First-principles data

InGaZnO4 (P2/m), vacancy–zinc defect pair (V_O–Zn_Ga), Ga and Zn ordered in rows, charge 0, spin 1/2, on the O site with 2 Ga and 2 Zn at a mean 1.99 Å, about Cs symmetry, nucleus: In with 6 O at 2.15 to 2.23 Å, 3.56 Å from the atom with the most spin, mean of 2 alike / PBEsol on HSE06 geometries (remark: this charge is never the stable one; the isotropic part lacks core polarization) / isotropic ¹¹⁵In hyperfine coupling a: 99.7 MHz / axial ¹¹⁵In hyperfine coupling b (A∥ = a + 2b): 1.13 MHz
baddeleyite-type HfO2, copper–indium defect pair (Cu_i–In_Hf), charge -1, spin 1/2, about C1 symmetry, nucleus: In with 7 O at 2.16 to 2.34 Å and 1 Cu at 2.58 Å, part of the defect, 2.58 Å from the atom with the most spin / HSE06 (remark: this charge is never the stable one; the isotropic part lacks core polarization) / isotropic ¹¹⁵In hyperfine coupling a: 17.9 MHz / axial ¹¹⁵In hyperfine coupling b (A∥ = a + 2b): -0.53 MHz